| crystal | space group | functional | N(E) within ~0.4 eV of E_F [states/eV per atom] | highest spin magnetic moment among all atomic sites [μB] |
|---|---|---|---|---|
| triclinic Mn2Pt3Pd3 | P1 | r2SCAN | 0.758 | 3.888 |